Calculated properties

Task: estimate the BEEF-vdW result for InGa4AsSb4(11-20) [R3m] (film 8.6 angstroms in thickness) (remark: doubtful: it includes the strain energy of another functional's geometry).
Answer: surface energy per unit area 0.4 J m⁻²

Q: What does r2SCAN give for ordered Sr0.8Ca0.2O(1 1 0) [I4/m] (film 11.3 angstroms in thickness)?
A: The surface energy per unit area is 1.0 J m⁻².

Q: What does CHGNet 0.3.0+D3(BJ) (machine-learned potential) give for β-UCdO4(0 1 0) (film 10.6 angstroms in thickness)?
A: The surface energy per unit area is 0.4 J m⁻².

Task: estimate the HISS result for CoNi2(0 0 1) [Immm] (film 14.7 angstroms in thickness) (remark: doubtful: it includes the strain energy of another functional's geometry).
Answer: surface energy per unit area 1.5 J m⁻²

Task: estimate the optB88-vdW result for the (110) surface of Ta8Ni [I4/mmm] (13.5 Å film) (remark: doubtful: it includes the strain energy of another functional's geometry).
Answer: surface energy per unit area 2.8 J m⁻²

Task: estimate the r2SCAN+D3(BJ)-ATM result for Ca4S3(11-20) [R-3m] (film 9.9 angstroms in thickness).
Answer: surface energy per unit area 1.0 J m⁻²

Q: What does r2SCAN+D4 give for CuIn3(1 1 0) [P21/m] (film 7.1 angstroms in thickness)?
A: The surface energy per unit area is 0.7 J m⁻².

Task: estimate the r2SCAN+SOC result for Y2ScZr3N6(0 1 0) [C2/m] (film 4.9 angstroms in thickness) (remark: doubtful: it includes the strain energy of another functional's geometry).
Answer: surface energy per unit area 2.7 J m⁻²